DFT results

boron outdiffusion at silicon-terminated tetragonal MoSi<sub>2</sub>(112), 1.2 B atoms/nm², from the most stable subsurface site within 2.15 Å of the surface to the most stable surface site
functional: RPBE + harmonic transition-state theory on rescaled rev-vdW-DF2 geometries and vibrations
remark: not checked against measurements
log10 k (k in s⁻¹) at 200 °C: 4.0
log10 k (k in s⁻¹) at 300 °C: 5.6
log10 k (k in s⁻¹) at 400 °C: 6.7

amorphous phase of TiSi<sub>2</sub>O<sub>6</sub>, reaction Ti-O + H2O → Ti-OH + H-O of one molecule with one Ti-O bond, for one 1.75 Å Ti–O bond chosen for its low-energy transition state, attacked Ti coordinated by 4 O, leaving O by 2 Ti, Ti–O–Ti angle 99°
functional: transition-state theory on r²SCAN+rVV10
remark: not checked against measurements; a learned potential made the glass; other bonds change too; the search is unsure in glasses with a metal; the attacked bond doesn't fully break; no tunnelling or back reaction
log10 rate coefficient (s⁻¹, molecule already at the bond, 400 °C): 6.3
log10 rate coefficient (s⁻¹, molecule already at the bond, 900 °C): 9.1

amorphous hydrogenated silicon carbonitride (a-SiCN:H) containing 39 at.% hydrogen (Si<sub>36</sub>N<sub>22</sub>C<sub>28</sub>H<sub>54</sub> model), reaction Si-N + H2 → Si-H + H-N of one molecule with one Si-N bond, one site selected as typical, initial bond length 1.77 Å, attacked Si linked to 1 N and 3 C, leaving-group N to 3 Si at 113° and 119° to the bond being broken
functional: transition-state theory on r²SCAN+rVV10
remark: not checked against measurements; the glass is a bond-switching model; may be several orders of magnitude too high; the highest of 2 saddles; no tunnelling or back reaction
log10 rate coefficient (s⁻¹, molecule already at the bond, 25 °C): -36.7
log10 of the reaction rate per bond in s⁻¹ at 25 °C, in equilibrium with the gas at 1 bar: -38.9

organosilica glass (SiCOH) with Si:CH3 = 3:1 (model composition Si<sub>30</sub>C<sub>10</sub>O<sub>55</sub>H<sub>30</sub>), reaction Si-O + H2 → Si-H + H-O of one molecule with one Si-O bond, for one 1.63 Å Si–O bond chosen for its low-energy transition state, attacked Si coordinated by 4 O, leaving O by 2 Si, Si–O–Si angle 126°
functional: transition-state theory on r²SCAN+rVV10
remark: not checked against measurements; the glass is a bond-switching model; may be several orders of magnitude too high; no tunnelling or back reaction
log10 rate coefficient (s⁻¹, molecule already at the bond, 25 °C): -28.7
log10 of the reaction rate per bond in s⁻¹ at 25 °C, in equilibrium with the gas at 1 bar: -30.6